1. KZnSb (space group P6_3/mmc, no. 194), element: Zn: r2SCAN+rVV10 principal EFG component V_zz at Zn 11.25 10²¹ V/m², field-gradient asymmetry (V_xx − V_yy)/V_zz at the Zn nucleus 0.00, ⁶⁷Zn QCC 33.18 MHz, highest ⁶⁷Zn NQR transition frequency ν_NQR 9.95 MHz
2. HfCdBi (space group P4/nmm, no. 129): DFT-r2SCAN mean atomic volume 24.8 Å³/atom